Relaxed structures from a DFT study of W on Si's site at the C core of the 90° Shockley partial in SiC (F-43m)

They can include metastable forms and reference structures, such as a clean host or a free molecule. Learned potentials proposed many of the starting structures, and made any amorphous part.

The defect in the dipole's cell (C288Si287W, charge +1, net moment 1 μB), relaxed in r2SCAN:
576
Lattice="15.0888 -15.1411 0.0158 16.9147 15.1411 -0.0209 0 0 12.3218" pbc="T T T"
Si 17.464 -12.284 0.013
C 12.062 -10.412 0.01
Si 13.846 -9.774 0.01
C 8.445 -7.883 0.012
C 13.827 -7.881 0.007
Si 15.612 -7.253 0.007
C 15.645 -5.362 0.006
C 20.927 -5.382 0.009
Si 22.699 -4.79 0.027
Si 6.601 -4.694 0.009
Si 17.431 -4.735 0.005
C 22.752 -2.901 0.03
C 27.848 -2.918 0.014
C 6.524 -2.804 0.005
C 12.192 -2.822 0.001
C 17.534 -2.845 0.003
Si 2.875 -2.195 0.011
Si 14.028 -2.197 0.004
C 2.617 -0.308 0.033
C 14.286 -0.313 0.006
Si 0.815 0.322 0.006
Si 6.051 0.362 0.017
C 16.265 2.212 0.003
C 27.298 2.156 0.021
Si 18.059 2.844 0.003
Si 29.068 2.833 0.002
Si 12.819 2.901 0.002
C 18.149 4.734 0.001
C 23.553 4.678 0.021
C 12.865 4.767 0.007
Si 25.359 5.334 0.002
Si 14.626 5.38 0.004
Si 19.942 5.358 0.005
C 9.34 7.243 0
C 14.635 7.257 0.007
C 19.965 7.253 -0.001
Si 11.103 7.853 0.022
Si 16.398 7.89 0
Si 21.753 7.887 0.002
C 16.362 9.776 -0.003
C 21.732 9.787 -0.009
Si 12.828 10.354 0.01
Si 18.127 10.41 -0.008
C 18.031 12.299 -0.014
Si 14.475 12.906 -0.013
Si 10.91 0.503 0.139
Si 23.545 2.759 0.105
C 11.081 9.718 0.051
Si 24.523 -2.335 0.187
C 25.066 -0.515 0.636
Si 8.811 0.506 1.167
C 26.598 -0.498 1.33
C 9.409 -2.731 1.448
C 14.744 -10.405 1.549
C 20.033 -10.366 1.531
Si 16.512 -9.77 1.548
C 11.132 -7.885 1.545
C 16.494 -7.883 1.546
C 21.777 -7.881 1.54
Si 12.934 -7.251 1.548
Si 18.264 -7.251 1.545
C 12.966 -5.351 1.548
C 18.292 -5.368 1.545
C 7.55 -5.297 1.545
Si 20.066 -4.755 1.548
Si 9.368 -4.658 1.507
Si 14.772 -4.728 1.547
C 20.147 -2.869 1.543
C 14.876 -2.835 1.549
Si 16.692 -2.204 1.542
Si 11.336 -2.15 1.528
C 22.17 -0.381 1.493
C 16.93 -0.317 1.529
Si 18.751 0.31 1.502
Si 30.181 0.312 1.518
C 3.264 2.229 1.534
C 13.641 2.222 1.543
C 18.955 2.2 1.53
C 8.447 2.32 1.467
Si 20.786 2.808 1.537
Si 4.985 2.904 1.517
Si 10.197 2.948 1.526
Si 15.415 2.852 1.544
C 15.492 4.739 1.544
C 20.845 4.711 1.539
C 26.248 4.666 1.536
C 10.219 4.797 1.54
Si 6.698 5.402 1.509
Si 11.987 5.383 1.546
Si 17.269 5.371 1.542
C 17.289 7.261 1.541
C 22.668 7.253 1.542
Si 13.746 7.874 1.55
Si 19.068 7.894 1.538
C 19.04 9.788 1.534
Si 15.463 10.396 1.539
Si 20.82 10.432 1.532
C 15.372 12.281 1.528
Si 17.111 12.931 1.525
C 16.89 14.822 1.522
C 13.065 -12.934 1.553
Si 14.826 -12.293 1.553
Si 11.139 -9.8 1.551
Si 23.546 -7.294 1.553
Si 7.546 -7.227 1.555
C 23.543 -5.445 1.563
Si 25.292 -4.842 1.632
C 3.825 -2.813 1.554
Si 21.92 -2.275 1.559
Si 26.97 -2.335 1.565
Si 5.61 -2.143 1.567
C 5.337 -0.257 1.614
C 11.752 -0.298 1.591
Si 3.483 0.344 1.564
Si 13.494 0.33 1.561
Si 26.282 2.73 1.557
Si 22.651 5.334 1.563
C 11.987 7.247 1.559
C 13.713 9.751 1.553
C 25.267 -3 1.728
C 24.389 2.102 1.674
Si 23.917 0.227 1.882
C 9.089 -0.276 2.893
Si 8.6 -2.102 3.021
C 29.28 -0.334 3.017
Si 21.334 0.268 3.021
Si 27.407 0.265 2.974
Si 7.578 2.948 3.016
C 7.58 4.803 3.044
C 15.723 -12.925 3.091
Si 17.472 -12.285 3.093
C 12.056 -10.42 3.088
C 17.4 -10.401 3.087
Si 13.842 -9.779 3.087
Si 19.154 -9.76 3.082
C 8.443 -7.882 3.092
C 13.826 -7.885 3.086
C 19.134 -7.887 3.084
Si 15.611 -7.255 3.086
Si 20.897 -7.274 3.082
Si 10.24 -7.226 3.082
C 15.646 -5.365 3.085
C 20.904 -5.415 3.088
C 10.257 -5.301 3.07
Si 22.669 -4.847 3.095
Si 12.081 -4.701 3.087
Si 17.431 -4.735 3.085
Si 6.652 -4.634 3.09
C 22.675 -3.018 3.094
C 27.85 -2.902 3.112
C 12.163 -2.804 3.097
C 17.533 -2.847 3.082
C 6.646 -2.669 3.091
Si 2.868 -2.197 3.088
Si 14.021 -2.189 3.092
Si 19.321 -2.225 3.08
C 2.626 -0.307 3.088
C 14.292 -0.306 3.113
C 19.542 -0.335 3.058
Si 0.828 0.324 3.073
Si 10.86 0.348 3.092
Si 16.097 0.325 3.087
C 11.011 2.239 3.061
C 16.28 2.213 3.079
C 21.656 2.158 3.096
C 27.251 2.165 3.068
C 5.823 2.352 3.069
Si 18.078 2.843 3.074
Si 29.044 2.822 3.062
Si 12.783 2.857 3.078
C 12.843 4.738 3.085
C 18.156 4.737 3.078
C 23.546 4.685 3.12
Si 25.356 5.334 3.081
Si 9.342 5.4 3.076
Si 14.614 5.365 3.083
Si 19.95 5.362 3.079
C 14.627 7.247 3.087
C 9.339 7.254 3.085
C 19.976 7.266 3.077
Si 11.107 7.848 3.107
Si 16.393 7.885 3.081
Si 21.769 7.911 3.078
C 11.091 9.702 3.137
C 16.359 9.772 3.078
C 21.762 9.831 3.071
Si 12.828 10.358 3.1
Si 18.123 10.408 3.073
C 18.026 12.296 3.065
Si 14.468 12.917 3.061
Si 6.014 0.502 3.216
Si 23.528 2.764 3.184
Si 24.355 -2.348 3.276
C 23.839 -0.511 3.744
Si 8.105 0.512 4.252
C 22.299 -0.501 4.41
C 13.05 -12.936 4.621
Si 14.82 -12.298 4.627
C 14.741 -10.408 4.628
C 20.032 -10.363 4.631
Si 11.159 -9.774 4.626
Si 16.51 -9.773 4.627
C 11.143 -7.869 4.621
C 16.491 -7.886 4.626
C 21.779 -7.879 4.623
Si 18.261 -7.255 4.624
Si 23.548 -7.283 4.64
Si 7.545 -7.225 4.631
Si 12.94 -7.244 4.624
C 18.287 -5.375 4.626
C 23.545 -5.426 4.648
C 7.549 -5.298 4.63
C 12.973 -5.349 4.622
Si 20.059 -4.769 4.625
Si 9.365 -4.659 4.621
Si 14.776 -4.728 4.624
C 20.132 -2.893 4.623
C 3.807 -2.83 4.622
C 14.883 -2.839 4.625
C 9.401 -2.733 4.619
Si 21.901 -2.331 4.614
Si 26.961 -2.269 4.64
Si 16.694 -2.204 4.622
Si 5.575 -2.143 4.628
C 26.73 -0.374 4.561
C 16.934 -0.318 4.622
Si 3.421 0.336 4.647
Si 13.429 0.342 4.648
Si 18.734 0.314 4.603
Si 30.159 0.311 4.574
C 3.257 2.229 4.623
C 13.63 2.223 4.621
C 18.943 2.206 4.617
C 8.437 2.322 4.551
Si 15.414 2.849 4.617
Si 20.764 2.822 4.615
Si 26.351 2.817 4.632
Si 4.981 2.91 4.621
Si 10.192 2.903 4.6
C 15.489 4.736 4.622
C 20.837 4.722 4.623
C 26.285 4.717 4.617
C 10.215 4.769 4.611
Si 6.7 5.401 4.595
Si 11.981 5.372 4.628
Si 17.268 5.368 4.618
Si 22.641 5.355 4.632
C 11.986 7.238 4.642
C 17.287 7.257 4.619
C 22.663 7.266 4.622
Si 13.746 7.869 4.63
Si 19.066 7.89 4.617
C 13.716 9.744 4.633
C 19.036 9.781 4.612
Si 15.463 10.397 4.618
Si 20.813 10.426 4.61
C 15.371 12.288 4.606
Si 17.112 12.933 4.604
C 16.892 14.825 4.586
Si 25.3 -4.823 4.691
Si 11.293 -2.151 4.651
C 5.164 -0.282 4.683
C 11.571 -0.267 4.695
C 24.563 2.15 4.731
C 25.276 -2.963 4.752
Si 24.987 0.269 4.958
C 7.825 -0.283 5.962
Si 21.501 0.254 6.046
C 10.273 -5.324 6.149
Si 8.319 -2.135 6.093
C 19.627 -0.338 6.105
C 29.363 -0.336 6.131
Si 27.575 0.269 6.088
C 21.687 2.157 6.137
C 5.875 2.257 6.146
Si 18.062 2.845 6.149
Si 29.068 2.838 6.149
Si 7.588 2.935 6.103
C 7.579 4.791 6.13
Si 9.344 5.388 6.15
C 18.031 12.299 6.147
Si 14.473 12.909 6.147
C 15.714 -12.926 6.171
Si 17.464 -12.284 6.173
C 12.066 -10.408 6.168
C 17.399 -10.397 6.169
Si 13.848 -9.772 6.169
Si 19.151 -9.742 6.164
C 8.445 -7.875 6.173
C 13.828 -7.879 6.167
C 19.139 -7.869 6.165
Si 15.613 -7.252 6.167
Si 20.908 -7.256 6.163
Si 10.247 -7.233 6.161
C 15.645 -5.362 6.167
C 20.927 -5.381 6.169
Si 22.699 -4.789 6.186
Si 6.6 -4.69 6.169
Si 12.092 -4.711 6.162
Si 17.432 -4.735 6.165
C 22.748 -2.899 6.189
C 27.845 -2.911 6.175
C 6.524 -2.802 6.166
C 12.193 -2.821 6.161
C 17.535 -2.844 6.164
Si 2.875 -2.194 6.172
Si 14.029 -2.196 6.164
Si 19.33 -2.225 6.155
C 2.617 -0.308 6.194
C 14.287 -0.313 6.164
Si 0.815 0.323 6.167
Si 16.082 0.323 6.151
Si 6.051 0.362 6.178
C 16.267 2.212 6.157
C 27.292 2.168 6.156
C 11.068 2.348 6.155
Si 23.529 2.787 6.174
Si 12.819 2.9 6.162
C 18.148 4.735 6.159
C 23.55 4.698 6.171
C 12.865 4.767 6.168
Si 25.361 5.346 6.155
Si 14.626 5.38 6.165
Si 19.94 5.359 6.158
C 9.34 7.245 6.161
C 14.635 7.257 6.169
C 19.964 7.255 6.159
Si 11.104 7.854 6.184
Si 16.398 7.89 6.161
Si 21.75 7.899 6.156
C 11.081 9.72 6.213
C 16.363 9.776 6.159
C 21.729 9.795 6.152
Si 12.828 10.358 6.171
Si 18.127 10.411 6.153
Si 24.513 -2.315 6.34
Si 10.91 0.503 6.3
C 25.055 -0.457 6.8
Si 8.811 0.507 7.328
C 26.588 -0.478 7.488
C 9.409 -2.73 7.609
C 8.447 2.32 7.628
C 13.062 -12.932 7.708
Si 14.825 -12.293 7.712
C 14.744 -10.404 7.709
C 20.033 -10.366 7.692
Si 11.155 -9.786 7.708
Si 16.512 -9.77 7.709
C 11.139 -7.876 7.705
C 16.494 -7.884 7.707
C 21.777 -7.88 7.701
Si 18.264 -7.252 7.706
Si 23.547 -7.293 7.714
Si 7.547 -7.222 7.712
Si 12.939 -7.246 7.708
C 18.291 -5.371 7.706
C 23.542 -5.441 7.724
C 7.55 -5.294 7.706
C 12.968 -5.348 7.708
Si 20.064 -4.76 7.708
Si 9.369 -4.656 7.667
Si 14.772 -4.727 7.708
C 20.141 -2.875 7.704
C 3.825 -2.812 7.716
C 14.875 -2.835 7.71
Si 21.911 -2.289 7.718
Si 26.967 -2.322 7.721
Si 16.688 -2.207 7.701
Si 5.61 -2.143 7.729
Si 11.336 -2.149 7.688
C 22.148 -0.394 7.657
C 16.922 -0.319 7.687
Si 3.483 0.344 7.725
Si 13.494 0.33 7.72
Si 18.738 0.304 7.656
Si 30.18 0.314 7.675
C 3.263 2.229 7.695
C 13.642 2.221 7.703
C 18.936 2.196 7.683
Si 20.755 2.801 7.672
Si 26.348 2.768 7.697
Si 4.985 2.905 7.678
Si 10.198 2.948 7.687
Si 15.416 2.851 7.702
C 15.492 4.738 7.704
C 20.84 4.706 7.697
C 26.267 4.688 7.69
C 10.219 4.798 7.701
Si 6.698 5.402 7.67
Si 11.987 5.383 7.707
Si 17.269 5.37 7.701
Si 22.637 5.355 7.69
C 11.988 7.247 7.72
C 17.289 7.26 7.702
C 22.664 7.266 7.696
Si 13.747 7.874 7.71
Si 19.068 7.893 7.699
C 13.714 9.752 7.713
C 19.04 9.788 7.696
Si 15.463 10.396 7.699
Si 20.82 10.434 7.694
C 15.372 12.283 7.688
Si 17.111 12.931 7.686
C 16.89 14.823 7.681
Si 25.291 -4.835 7.789
C 5.337 -0.257 7.775
C 11.752 -0.298 7.751
C 24.451 2.181 7.756
C 25.261 -2.983 7.88
Si 23.871 0.197 8.066
C 9.089 -0.276 9.055
Si 27.413 0.265 9.132
C 12.06 -10.418 9.249
C 17.399 -10.401 9.249
Si 13.845 -9.778 9.249
Si 19.153 -9.76 9.243
C 13.827 -7.885 9.247
C 19.134 -7.887 9.245
Si 15.611 -7.256 9.247
Si 20.897 -7.275 9.243
Si 10.248 -7.22 9.242
C 15.644 -5.367 9.246
C 20.903 -5.416 9.249
C 10.259 -5.298 9.231
Si 12.083 -4.699 9.248
Si 17.427 -4.74 9.246
C 17.524 -2.854 9.243
Si 2.868 -2.197 9.25
Si 19.307 -2.241 9.242
Si 8.6 -2.102 9.182
C 19.507 -0.358 9.219
C 2.625 -0.307 9.249
C 29.282 -0.333 9.176
Si 21.276 0.221 9.181
Si 0.827 0.324 9.233
Si 16.092 0.323 9.248
C 11.012 2.239 9.222
C 16.275 2.211 9.24
C 27.261 2.167 9.229
C 5.823 2.352 9.23
Si 18.069 2.841 9.235
Si 29.056 2.824 9.225
Si 7.578 2.948 9.177
Si 12.785 2.856 9.238
C 12.844 4.737 9.246
C 18.155 4.734 9.239
C 23.56 4.718 9.239
C 7.58 4.803 9.205
Si 9.342 5.401 9.236
Si 14.615 5.364 9.244
Si 19.948 5.36 9.238
Si 25.391 5.351 9.238
C 14.628 7.246 9.248
C 9.338 7.255 9.246
C 19.976 7.263 9.237
Si 16.394 7.884 9.242
Si 21.768 7.909 9.237
C 16.36 9.771 9.239
C 21.762 9.829 9.234
Si 18.124 10.408 9.234
C 18.026 12.296 9.226
Si 14.468 12.917 9.22
C 15.72 -12.925 9.251
Si 17.47 -12.285 9.254
C 8.451 -7.874 9.251
Si 22.668 -4.848 9.258
Si 6.652 -4.635 9.252
C 22.673 -3.017 9.256
C 27.849 -2.9 9.266
C 12.163 -2.803 9.258
C 6.646 -2.67 9.252
Si 14.02 -2.19 9.253
C 14.289 -0.307 9.274
Si 10.861 0.348 9.253
C 21.536 2.105 9.26
Si 11.106 7.85 9.265
C 11.09 9.706 9.293
Si 12.828 10.359 9.258
Si 24.353 -2.354 9.433
Si 6.014 0.502 9.377
W 23.518 2.678 9.391
C 23.815 -0.487 9.936
Si 8.106 0.512 10.413
C 22.283 -0.502 10.572
C 26.746 -0.387 10.72
Si 30.162 0.31 10.736
C 8.437 2.321 10.712
C 16.892 14.825 10.747
C 13.049 -12.937 10.788
Si 14.82 -12.298 10.791
C 14.74 -10.408 10.79
C 20.032 -10.363 10.793
Si 11.164 -9.775 10.79
Si 16.51 -9.773 10.789
C 11.144 -7.87 10.782
C 16.491 -7.887 10.788
C 21.779 -7.879 10.784
Si 18.261 -7.256 10.785
Si 23.547 -7.284 10.801
Si 7.549 -7.229 10.794
Si 12.941 -7.245 10.786
C 12.972 -5.35 10.783
C 18.286 -5.377 10.787
C 23.544 -5.427 10.809
C 7.549 -5.302 10.791
Si 20.058 -4.771 10.788
Si 25.3 -4.826 10.849
Si 9.365 -4.661 10.783
Si 14.774 -4.729 10.786
C 20.13 -2.896 10.785
C 3.807 -2.832 10.784
C 14.88 -2.841 10.787
C 9.401 -2.734 10.78
Si 21.899 -2.336 10.781
Si 26.967 -2.278 10.8
Si 11.293 -2.152 10.813
Si 16.689 -2.208 10.785
Si 5.575 -2.144 10.789
C 5.164 -0.283 10.843
C 16.925 -0.321 10.786
Si 3.42 0.336 10.808
Si 13.429 0.341 10.81
Si 18.719 0.307 10.771
C 3.256 2.229 10.784
C 13.63 2.223 10.783
C 18.918 2.2 10.788
Si 15.414 2.848 10.781
Si 20.725 2.818 10.801
Si 26.394 2.808 10.815
Si 4.981 2.91 10.782
Si 10.192 2.903 10.76
C 15.49 4.736 10.783
C 20.833 4.716 10.783
C 26.288 4.709 10.78
C 10.215 4.769 10.771
Si 22.636 5.337 10.813
Si 6.7 5.4 10.756
Si 11.981 5.372 10.788
Si 17.269 5.366 10.78
C 11.986 7.239 10.801
C 17.288 7.256 10.781
C 22.667 7.252 10.78
Si 13.746 7.868 10.79
Si 19.067 7.888 10.778
C 13.716 9.744 10.791
C 19.036 9.78 10.773
Si 15.462 10.397 10.778
Si 20.814 10.423 10.772
C 15.37 12.287 10.766
Si 17.112 12.932 10.764
C 25.277 -2.966 10.907
C 11.571 -0.268 10.857
C 24.638 2.088 11.008
Si 25.021 0.22 11.167
C 7.825 -0.284 12.122
Si 21.497 0.255 12.217
C 15.714 -12.926 12.334
C 17.398 -10.397 12.33
Si 19.151 -9.743 12.325
C 19.139 -7.869 12.326
Si 20.907 -7.256 12.325
Si 10.245 -7.237 12.324
C 10.272 -5.327 12.311
Si 12.09 -4.713 12.324
Si 19.33 -2.225 12.318
Si 8.319 -2.136 12.254
C 19.625 -0.339 12.267
C 29.37 -0.34 12.293
Si 16.081 0.323 12.317
Si 27.585 0.258 12.257
C 21.687 2.157 12.296
C 5.875 2.256 12.306
C 11.068 2.348 12.316
Si 7.588 2.935 12.264
C 7.579 4.791 12.29
Si 9.344 5.388 12.31
